[r2SCAN] Ga₈CoY₂ in P4/mmm, +2% strain along the [001] axis, no transverse cell relaxation: calculated bandgap = 0.00 eV